Calculated properties

Compound; Space group; Case; Theory; Remark; Result
interstitial H near the Al₂O₃–InP(001) interface (In-terminated InP); -; 1.5 Å into the InP from interface 2, the lower cation-terminated (001) face of InP against Al2O3, bonded to 1 P at charge +1, bonded to 2 In at charge -1; HISS; "one site in one model; shallow levels aren't counted"; charge state with the lowest formation energy at every Fermi level in the InP gap 1 e
amorphous oxide of Ga and Zn in the atomic ratio 1:1; -; "O atom (bonded to 1 Ga and 2 Zn; 3.72 Å from the defect) at interstitial H (charge -1; as H on metal; nearest metals Ga at 1.5 Å, Zn at 2.1 Å, Ga at 2.7 Å, Zn at 2.9 Å and Ga at 3.1 Å)"; HSE06 on r²SCAN geometries; "such values missed their lab check; a learned potential made the glass; usually not the lowest form at this charge"; nuclear quadrupole coupling constant C_Q of ¹⁷O 5.23 MHz
bixbyite In2O3; Ia-3; C on O's site next to W on In's site, charge +3, on the In site with 6 O at 2.13 to 2.23 Å; r²SCAN; -; "QTAIM charge of a single O atom 1.5 Å away from the defect centre -1.08 e; QTAIM charge of a single O atom 2.3 Å away from the defect centre -1.24 e; O Bader charge averaged over 2 atoms located 2.4 Å from the center of the defect -1.23 e; QTAIM charge of a single O atom 2.8 Å away from the defect centre -1.25 e; In Bader charge averaged over 3 atoms located 3.1 Å from the center of the defect 1.88 e; QTAIM charge of a single O atom 3.6 Å away from the defect centre -1.27 e"
sodium interstitial in amorphous GeSe; -; total charge +1, EF halfway between the band edges, sample mean over cells with the metal at each cell's lowest-energy site; HSE06 on r²SCAN geometries; "not checked against measurements; a learned potential made the glass"; solution energy (atomic Na reference) -2.71 eV
amorphous oxide of Ga and Zn in the atomic ratio 1:2; -; "O atom (bonded to 1 Ga and 2 Zn; 2.86 Å from the defect) at interstitial H (charge -1; as H on metal; nearest metals Ga at 1.6 Å, Zn at 2.9 Å, Zn at 3.1 Å, Ga at 3.2 Å and Zn at 3.4 Å)"; r²SCAN; "such values missed their lab check; a learned potential made the glass; usually not the lowest form at this charge"; "nuclear quadrupole coupling constant C_Q of ¹⁷O 4.38 MHz; quadrupolar asymmetry 0.81"
the gas-phase abstraction Co(tmeda)Cl2 + Cl → Co(CH3N(CH3)CH2CHN(CH3)CH3)Cl2 + HCl; -; tmeda: tetramethylethylenediamine; PW6B95-D3(BJ) on a saddle from the learned potential OrbMol-v2; "not checked against measurements; DFT didn't confirm this saddle"; E(TS) − E(separated reactants), triplet path -16.5 kJ mol⁻¹
Nb in place of one Si atom in the top plane of the Si-terminated PtSi(011) surface; -; axes b < a < c; BEEF-vdW on rescaled rev-vdW-DF2 geometries; "the same calculation in rev-vdW-DF2 missed its lab check on pure metals; magnetic, but relaxed without spin"; "formation energy of substitutional Nb on the Si site (referenced to the elemental solids) 2.08 eV; impurity segregation energy, E(this site) − E(same site type 5.1 Å deep) 0.21 eV"
the aqueous cleavage of the Si-O bond of Si(OH)3-OSi(OH)3 (a cluster model of SiO2) by HF; -; 1 further explicit water, etchant at 1 mol/L, associative path; LC-ωPBE-D3(BJ)/SMD//B3LYP-D4; "this method missed its lab check; the change with temperature is unreliable"; log10 of the per-bond transition state theory rate in s⁻¹ at 80 °C in 1 M etchant 1.0
(100) surface of β-ZrF₄; -; ligand transfer F* + SiBr4 → Br* + SiFBr3, which hands Br to a top Zr atom (originally bonded to 6 F), 1.54 nm² slab cell; transition-state theory on rev-vdW-DF2//r²SCAN+rVV10; r2SCAN+rVV10 missed its lab check on barriers; "base-10 logarithm of the forward rate per unoccupied site in s⁻¹, from the gas at 1 Torr, 150 °C -7.2; base-10 logarithm of the forward rate per unoccupied site in s⁻¹, from the gas at 1 Torr, 250 °C -5.9; base-10 logarithm of the forward rate per unoccupied site in s⁻¹, from the gas at 1 Torr, 350 °C -5.0; log10(k/s⁻¹) from the adsorbed state at 150 °C 1.7; log10(k/s⁻¹) from the adsorbed state at 250 °C 3.7; log10(k/s⁻¹) from the adsorbed state at 350 °C 5.0"
the reaction Si3H8* → SiH3SiHSiH3* + H* on Ni-terminated δ-Ni2Si(100) (axes b < a < c) precovered with 2.9 PF3 per nm²; -; 1.05 nm² cell; harmonic transition-state theory on r²SCAN+rVV10//rev-vdW-DF2; "the same calculation in rev-vdW-DF2 missed its lab check on clean surfaces' barriers; the layer rearranges into a higher form than its reference, and a lower one may exist; an adsorbate has partly split; it may split as it lands"; "decadic logarithm of the forward rate coefficient in s⁻¹ at 200 °C 12.7; decadic logarithm of the forward rate coefficient in s⁻¹ at 300 °C 12.8; decadic logarithm of the forward rate coefficient in s⁻¹ at 400 °C 12.9"
gallium arsenide; -; pair made of gallium on the arsenic site and magnesium substituting for gallium, net charge -1 e; r²SCAN; -; "QTAIM charge of a single Ga atom 1.5 Å away from the defect centre -0.12 e; Ga Bader charge averaged over 2 atoms located 2.9 Å from the center of the defect 0.43 e; QTAIM charge of a single Ga atom 3.0 Å away from the defect centre 0.43 e; As Bader charge averaged over 3 atoms located 3.3 Å from the center of the defect -0.96 e; Ga Bader charge averaged over 2 atoms located 4.3 Å from the center of the defect 0.67 e; As Bader charge averaged over 3 atoms located 4.9 Å from the center of the defect -0.66 e"
non-crystalline In–Ga–Zn oxide with [In]:[Ga]:[Zn] = 4:1:1; -; "O atom (bonded to 3 In; 3.16 Å from the defect) at an O vacancy (charge +2; the missing O was bonded to 4 In; nearest metals In at 2.2 Å, In at 2.4 Å, In at 2.5 Å, In at 2.7 Å and In at 3.6 Å)"; r²SCAN; "not checked against measurements; a learned potential made the glass; without the cell's charged background, about 0.2 eV higher per unit of positive charge; with the core hole its sign may differ"; "O 1s BE shift (initial state only) vs. mean O BE of the defect-free film 0.44 eV; O 1s binding energy shift in the initial-state approximation, relative to the same atom without the defect 0.33 eV"
Ir(CH₂CHCH₂)(CO)₃* → Ir(CH₂CHCH₂)(CO)₂* + CO* on NH-precovered Ir(111) (5.6 NH/nm²); -; slab cell with a surface area of 1.61 nm²; rev-vdW-DF2; "the layer has a lower arrangement that the search missed; the layer rearranges into a higher form than its reference, and a lower one may exist; the search may have missed a lower arrangement of the layer"; "length of the breaking Ir-O bond in the transition state 2.62 Å; magnitude of the TS imaginary frequency with the slab atoms held fixed 68 cm^-1; net Bader charge of the adsorbate at the transition state -0.74 e; ΔZPE‡ (forward) -0.03 eV"
clean Cr₂O₃(011̄2); -; reaction Cr* + 3 HCOOH(g) → Cr vacancy holding 3 H + Cr(HCOO)3(g) at a top Cr atom (originally bonded to 5 O), 1.32 nm² slab cell; r²SCAN+rVV10; "this method missed its lab check on which materials etch; the last uptake includes an O atom's return to its site"; energy of the overall reaction per atom removed -1.15 eV
clean, distorted cubic TaN(100) surface; -; "surface Ta atom (bonded to 5 N, and to Cl of the adsorbate; 0.6 Å below the adsorbate-free surface's top heavy atom; one of 2 alike) beside intact adsorbed SiH2Cl2, θ = 0.65 nm⁻²"; r²SCAN+rVV10; "the thin slab distorts; the surface is metastable, as it has a lower form; at best metastable, as a reacted form is lower"; "min. Ta-N bond distance 2.23 Å; maximum bond distance r_max(Ta–N) 2.30 Å; substrate–adsorbate bond distance d(Ta–Cl) 2.56 Å"
gas-phase dissociative electron attachment e⁻ + Ti(NCO)(NMe2)3 → Ti(NCO)(NMe2)2⁻ + NMe2; -; -; PBE0-D3(BJ)//ωB97X-D3(BJ); not checked against measurements; 0 K thermochemical threshold energy 2.60 eV
amorphous oxide of In and Ga in the atomic ratio 2:1; -; "In atom (neighbours O at 2.09, 2.15, 2.16, 2.23 and 2.27 Å; nearest metal Ga at 3.12 Å; 3.55 Å from the defect) at an O vacancy (charge +2; the missing O was bonded to 2 In and 1 Ga; nearest metals Ga at 2.0 Å, In at 2.2 Å, In at 2.6 Å, In at 3.0 Å and Ga at 3.4 Å)"; HSE06 on r²SCAN geometries; "such values missed their lab check, which had only other elements; a learned potential made the glass"; "indium-115 quadrupolar coupling C_Q -236 MHz; quadrupolar asymmetry 0.66"
amorphous oxide of Ga and Zn in the atomic ratio 1:5; -; "Zn atom (bonded to 4 O; 3.95 Å from the defect) at an O vacancy holding two H (charge +2; as one H on metal and a hydroxyl; the missing O was bonded to 1 Ga and 3 Zn; nearest metals Ga at 1.7 Å, Zn at 2.1 Å, Zn at 2.1 Å, Zn at 2.3 Å and Zn at 3.4 Å)"; r²SCAN; "not checked against measurements; a learned potential made the glass; without the cell's charged background, about 0.2 eV higher per unit of positive charge; with the core hole its sign may differ"; "Zn 1s BE shift (initial state only) vs. mean Zn BE of the defect-free film 0.08 eV; Zn 1s binding energy shift in the initial-state approximation, relative to the same atom without the defect 0.39 eV"
tetragonal hafnium silicate; I4₁/amd; pair made of yttrium substituting for hafnium and an oxygen vacancy, charge 0, spin 1/2, about Cs symmetry, nucleus: Hf with 7 O at 2.06 to 2.24 Å, 3.14 Å from the atom with the most spin; r²SCAN on HSE06 geometries; this charge is never the stable one; Voronoi atomic spin population ρ 0.038 electrons
monoclinic zirconia; -; strontium substituting for zirconium, charge -1, spin 1/2, about C1 symmetry, nucleus: Zr with 7 O at 2.05 to 2.26 Å, 6.83 Å from the atom with the most spin; PBEsol on HSE06 geometries; this charge is never the stable one; "⁹¹Zr quadrupole coupling constant CQ -21.7 MHz; Voronoi atomic spin population ρ 0.000 electrons"
shorted MIM capacitor with a wurtzite Al₀.₈₆Sc₀.₁₄N(0001) dielectric and Ni(111) electrodes; -; single-domain film of 8 cation layers, minority cations ordered in zigzag chains, sharp interfaces, fcc Ni electrodes strained to the film lattice; HSE06 band edges on the r²SCAN+rVV10 line-up; this method missed its lab check; "electron Schottky barrier height with polarization pointing away from the interface 2.35 eV; n-type SBH (polarization into the interface) 2.60 eV; hole Schottky barrier height with polarization pointing away from the interface 2.50 eV; hole barrier height for polarization directed toward the interface 2.25 eV"
amorphous oxide of In and Ga in the atomic ratio 1:5; -; O atom (neighbours Ga at 1.86 Å (which has 4 O), Ga at 1.88 Å (5 O), Ga at 2.10 Å (5 O)), no defects, quench #2, broadening = 1 eV, energy calibrated to expt. ZnO peak; r²SCAN with a full core hole; "not checked against measurements; a learned potential made the glass"; "oxygen K-edge photoabsorption cross section at peak 1 of 3 1.37 Mb; O K-edge XAS peak cross-section (peak 2 of 3) 0.74 Mb; O K-edge absorption cross section at the 3rd of 3 peaks 0.49 Mb"
added boron atom in amorphous TiSi; -; in one cell, at the highest saddle of the easiest endless path, with nearby atoms Si 1.97, Si 1.98, Ti 2.14, Ti 2.15, Ti 2.45 Å away; r²SCAN; a learned potential made the glass; "atoms-in-molecules (AIM) net charge on the B atom -1.89 e; B partial volume (approx.) 11.8 Å³; max. host atom displacement (Ti moves most) 0.99 Å"
t-Hf₀.₅Zr₀.₅O₂:Pr (P42/nmc) with 18.8% Pr on the cation sublattice and 4.69% charge-compensating V_O on the O sublattice; -; fully relaxed Hf₁₃Zr₁₃Pr₆O₆₁ supercell, one special quasi-random structure; r²SCAN+rVV10; "the tetragonal cell is distorted, and is tetragonal only on average; nearer to cubic than to tetragonal"; "mean Bader charge on Pr atoms 2.23 e; mean Bader charge on Hf atoms 2.72 e; mean Bader charge on Zr atoms 2.68 e; mean Bader charge on O atoms -1.37 e"